rev-vdW-DF2 run on 5-layer stack of BN in Ab Ba Cb Ba Ab stacking, atomic planes listed from the bottom, A/B/C for anions and a/b/c for cations (remark: not checked against measurements) finished: van der Waals gap between the facing atomic planes of layers 1 and 2 from the bottom = 3.289 Å, van der Waals gap between the facing atomic planes of layers 2 and 3 from the bottom = 3.259 Å, van der Waals gap between the facing atomic planes of layers 3 and 4 from the bottom = 3.259 Å, van der Waals gap between the facing atomic planes of layers 4 and 5 from the bottom = 3.289 Å
rev-vdW-DF2 run on a 5-layer stack of WSe2 in AbA BcB AbA BaB CbC stacking, sites lettered from the bottom, anions in capitals (remark: not checked against measurements) finished: van der Waals gap between the facing atomic planes of layers 1 and 2 from the bottom = 3.185 Å, van der Waals gap between the facing atomic planes of layers 2 and 3 from the bottom = 3.186 Å, van der Waals gap between the facing atomic planes of layers 3 and 4 from the bottom = 3.178 Å, van der Waals gap between the facing atomic planes of layers 4 and 5 from the bottom = 3.185 Å
optB86b-vdW run on 5-layer stack of WS2 in AbA BcB CaC AcA CaC stacking, atomic planes listed from the bottom, A/B/C for anions and a/b/c for cations (remark: not checked against measurements) finished: van der Waals gap between the facing atomic planes of layers 1 and 2 from the bottom = 3.066 Å, van der Waals gap between the facing atomic planes of layers 2 and 3 from the bottom = 3.065 Å, van der Waals gap between the facing atomic planes of layers 3 and 4 from the bottom = 3.073 Å, van der Waals gap between the facing atomic planes of layers 4 and 5 from the bottom = 3.075 Å
LDA run on stack of MoSe2, WSe2 and WSe2 (bottom to top) in AbA BcB CaC stacking, site order bottom to top, uppercase = anion, coherently strained layers (remark: not checked against measurements) finished: van der Waals gap between the facing atomic planes of layers 1 and 2 from the bottom = 3.065 Å, van der Waals gap between the facing atomic planes of layers 2 and 3 from the bottom = 3.083 Å
rev-vdW-DF2 run on 5-layer stack of MoS2 in AbA CaC AbA BaB AcA stacking, atomic planes listed from the bottom, A/B/C for anions and a/b/c for cations (remark: not checked against measurements) finished: van der Waals gap between the facing atomic planes of layers 1 and 2 from the bottom = 3.019 Å, van der Waals gap between the facing atomic planes of layers 2 and 3 from the bottom = 3.018 Å, van der Waals gap between the facing atomic planes of layers 3 and 4 from the bottom = 3.041 Å, van der Waals gap between the facing atomic planes of layers 4 and 5 from the bottom = 3.019 Å
LDA run on a 3-layer stack of MoSe2 in AbA BcB CaC stacking, sites lettered from the bottom, anions in capitals (remark: not checked against measurements) finished: van der Waals gap between the facing atomic planes of layers 1 and 2 from the bottom = 3.041 Å, van der Waals gap between the facing atomic planes of layers 2 and 3 from the bottom = 3.041 Å
LDA run on 4-layer stack of H-MoTe2 in AbA CaC BcB CbC stacking, atomic planes listed from the bottom, A/B/C for anions and a/b/c for cations (remark: not checked against measurements) finished: van der Waals gap between the facing atomic planes of layers 1 and 2 from the bottom = 3.334 Å, van der Waals gap between the facing atomic planes of layers 2 and 3 from the bottom = 3.343 Å, van der Waals gap between the facing atomic planes of layers 3 and 4 from the bottom = 3.284 Å